Computed values

[PBEsol] intermetallic HfTi₅Fe₄Ni₂ (I4/mmm): theoretical band gap = 0.00 eV
[PBEsol] TaWGeSi₃ (P4mm): theoretical band gap = 0.00 eV